DFT results

When Cs3ReF8 in I4/mmm is calculated with DFT-r2SCAN (remark: the magnetic order is undecided), the largest atomic moment is 1.09 μB, the magnetisation is 0.09 T and the lead of parallel spins over the best other order is 0.0 meV per magnetic atom. We ran r²SCAN+U on Cu2VO3 in Amm2 and found that its largest atomic moment is 1.37 μB, its magnetisation is 0.18 T, its size of the spin polarisation at Fermi level is 93 % and its lead of parallel spins over the best other order is 11 meV per magnetic atom. We ran r²SCAN+U+rVV10 on FeAlW2O6F6 in R3 and found that its largest atomic moment is 4.05 μB, its magnetisation is 0.00 T and its lead of parallel spins over the best other order is -7.3 meV per magnetic atom. When Ta3Cr in Pm-3n is calculated with DFT-r2SCAN, the largest atomic moment is 2.50 μB, the magnetisation is 0.00 T, the size of the spin polarisation at Fermi level is 0.00 % and the lead of parallel spins over the best other order is -13 meV per magnetic atom. We ran DFT-r2SCAN on TaW2N5 in Cmcm and found that its largest atomic moment is 0.46 μB, its magnetisation is 0.00 T, its size of the spin polarisation at Fermi level is 0.00 % and its lead of parallel spins over the best other order is -13 meV per magnetic atom. We ran DFT-r2SCAN on GeMoO4 in P21/c (remark: the magnetic order is undecided) and found that its largest atomic moment is 0.26 μB, its magnetisation is 0.00 T, its size of the spin polarisation at Fermi level is 0.00 % and its lead of parallel spins over the best other order is -3 meV per magnetic atom. When TiNb2O4 in P1 is calculated with r²SCAN+U, the largest atomic moment is 0.63 μB, the magnetisation is 0.00 T, the size of the spin polarisation at Fermi level is 3 % and the lead of parallel spins over the best other order is -49 meV per magnetic atom. When Li2Ni2Mo3O12 in C2/c is calculated with r²SCAN+U, the largest atomic moment is 1.71 μB, the magnetisation is 0.00 T and the lead of parallel spins over the best other order is -2 meV per magnetic atom. We ran DFT-r2SCAN on Ni4Pd13Sn3 in P4mm (remark: the magnetic order is undecided) and found that its largest atomic moment is 0.90 μB, its magnetisation is 0.15 T, its size of the spin polarisation at Fermi level is 41 % and its lead of parallel spins over the best other order is 0.0 meV per magnetic atom. We ran r²SCAN+rVV10 on MnTiTe2 in P4/mmm (remark: the magnetic order is undecided) and found that its largest atomic moment is 4.02 μB, its magnetisation is 0.00 T, its size of the spin polarisation at Fermi level is 0.00 % and its lead of parallel spins over the best other order is -3 meV per magnetic atom. When Sr3WTe5 in I4/mcm is calculated with DFT-r2SCAN, the largest atomic moment is 1.11 μB, the magnetisation is 0.00 T, the size of the spin polarisation at Fermi level is 0.00 % and the lead of parallel spins over the best other order is -6 meV per magnetic atom. We ran DFT-r2SCAN on Mn5PdPt4 in C2/m and found that its largest atomic moment is 4.06 μB, its magnetisation is 0.00 T, its size of the spin polarisation at Fermi level is 0.00 % and its lead of parallel spins over the best other order is -177 meV per magnetic atom. When PbMn2F6 in Pmn21 is calculated with r²SCAN+U, the largest atomic moment is 4.22 μB, the magnetisation is 0.00 T and the lead of parallel spins over the best other order is -23 meV per magnetic atom. When Cr4S5 in Cmc21 is calculated with DFT-r2SCAN, the largest atomic moment is 3.41 μB, the magnetisation is 1.08 T, the size of the spin polarisation at Fermi level is 98 % and the lead of parallel spins over the best other order is 19 meV per magnetic atom. We ran DFT-r2SCAN on NaGd4H3Br8 in Pm and found that its largest atomic moment is 6.93 μB, its magnetisation is 0.00 T and its lead of parallel spins over the best other order is -23 meV per magnetic atom. When CoMoF5 in I-4 is calculated with r²SCAN+U, the largest atomic moment is 2.55 μB, the magnetisation is 0.00 T and the lead of parallel spins over the best other order is -32 meV per magnetic atom.